MoCoAs2 [P6_3/mmc, no. 194]; r2SCAN; average volume per atom: 14.8 Å³/atom
RbMgInCl6 [P312, no. 149]; r²SCAN+rVV10; average volume per atom: 29.4 Å³/atom
SrLa2PtO6 [P2_1/c, no. 14]; r2SCAN; average volume per atom: 14.6 Å³/atom
YCu5Zn7 [Imm2, no. 44]; r2SCAN; average volume per atom: 14.1 Å³/atom